Crystal  Space group  Case  Method  Remark  Near-Fermi-level density of states (DOS, window half-width ≈ 0.4 eV) [states/eV per atom]
K3HfTa2O9  P-3m1  neutral C interstitial, 45-atom cell  r2SCAN-L  doubtful: the average over energy may be far from the value at the Fermi level itself, and can even change the other way  0.061
Cs2PdCuCl6  I4/mmm  I_Cl center (next to 1 Cu), 1 out of 24  r2SCAN+SOC  -  0.279